Calculated properties

formula; space group; method; remark; energy of mixing ΔE_mix (reference states: Hf2Ge and Hf2Al, both in space group I4/mcm) [meV/atom]
Hf4AlGe; I422; DFT-LDA; doubtful: it includes the strain energy of another functional's geometry; -19.68